DFT results

Hf2GaN (No. 194), +1% uniaxial strain along [1-100]
functional: DFT (r2SCAN)
calculated bandgap: 0.0 eV

Li4CuNBrCl (No. 44), +1% biaxial strain in the (010) plane, other dimensions held
functional: DSH
calculated bandgap: 3.8 eV

Ru3AgNi2 (No. 156)
functional: AM05
calculated bandgap: 0.0 eV

Mg2ZnTe3 (No. 193)
functional: HSEsol
calculated bandgap: 1.5 eV

Hg7Se4Te3 (No. 160)
functional: HISS
calculated bandgap: 0.0 eV

NbAsP (P4/nmm), on the lattice of HfAsP
functional: HSE03
calculated bandgap: 0.0 eV

ordered Sc0.5Ga0.25Al0.25N (No. 10), -1% uniaxial strain along [100]
functional: GW (G₀W₀@r2SCAN)
calculated bandgap: 2.3 eV

RbK2Cl3 (No. 164)
functional: GW (G₀W₀@HSE06)
calculated bandgap: 8.4 eV

GeSi5C5Sn (No. 156), at 10 GPa
functional: hybrid DFT (HSE06)
calculated bandgap: 0.0 eV

Pb4Mg3Se2Te5 (No. 160)
functional: hybrid DFT (HSE06)
calculated bandgap: 1.1 eV

Sn2GeSi (C2)
functional: hybrid DFT (HSE06)
remark: doubtful
calculated bandgap: 0.6 eV

CdS (R3m)
functional: HSE12
calculated bandgap: 2.5 eV
experiment: CdS (phase not stated): band gap = 2.42 eV (direct, bulk)

Sr2CdSb2 (Cmc21)
functional: r2SCAN+rVV10
calculated bandgap: 1.0 eV

CdRh2Sn (No. 225)
functional: hybrid DFT (HSE06)
calculated bandgap: 0.0 eV

Ni2CuIn (No. 139)
functional: r2SCAN+rVV10
calculated bandgap: 0.0 eV

ordered Mg0.5Zn0.5Se (No. 115)
functional: QSGW
calculated bandgap: 3.8 eV

BeHg3S4 (No. 121), +1% biaxial strain in the (001) plane, other dimensions held
functional: GW (G₀W₀@r2SCAN)
calculated bandgap: 1.3 eV

ScTaO4 (No. 15)
functional: M08-SO
calculated bandgap: 8.7 eV

spinel MgV2O4
functional: MS-B86bl
remark: not the ground state
calculated bandgap: 0.0 eV

AgGaSO5 (C2/c)
functional: hybrid DFT (HSE06)
calculated bandgap: 3.9 eV

Ca2MgSe3 (No. 164), on the lattice of Ca2MgS3
functional: PBE0-1/3
calculated bandgap: 4.0 eV

ZrRuNiZn (No. 47)
functional: DFT-LDA
calculated bandgap: 0.0 eV

GaAl3N3P (Amm2), -0.5% uniaxial strain along [010]
functional: DFT-LDA
calculated bandgap: 0.0 eV

ordered AlP0.5Sb0.5 (No. 8), on the lattice of Ga2PSb
functional: HISS
calculated bandgap: 1.6 eV

SrRuP (No. 129), -2.4% biaxial strain in the (001) plane
functional: AM05
calculated bandgap: 0.0 eV

AgPO3 (No. 12), on the lattice of AgAsO3
functional: evGW0@r2SCAN
calculated bandgap: 2.4 eV

ordered Cd0.25Zn0.75S0.5Se0.5 (No. 160)
functional: hybrid DFT (HSE06)
calculated bandgap: 1.8 eV

α-AgGaO2 (R-3m), -3% biaxial strain in the (0001) plane, other dimensions held
functional: DD-r2SCANH
calculated bandgap: 2.4 eV
experiment: unstrained AgGaO2 (α, delafossite, R-3m): band gap = 2.38 eV

Pb2Sb2O4BrCl (Amm2), +1.6% uniaxial strain along [001], other dimensions held
functional: sX-LDA
calculated bandgap: 2.6 eV

BaPdO3 (P63mc)
functional: WC
calculated bandgap: 1.6 eV

InGaO3 (No. 161), -0.75% biaxial strain in the (0001) plane
functional: r2SCAN+D3(BJ)-ATM
calculated bandgap: 2.5 eV
experiment: unstrained InGaO3 (β-Ga2O3 type, C2/m): band gap = 3.3 eV (approximate)

V2ZrTiN4 (Cmmm)
functional: DFT (PBEsol)
remark: not the ground state; doubtful
calculated bandgap: 0.0 eV